Gd₃WB₇ (#63) by r2SCAN meta-GGA -> calculated E_g (with SOC) 0.00 eV
Ta₂MoS₆ (#12) by HSE06 hybrid DFT -> calculated E_g (with SOC) 0.00 eV